Computed values

compound	symmetry	theory	E$_{form}$ [eV/atom]
Ti6Al2O	Fm-3m	DFT (PBEsol)	-0.89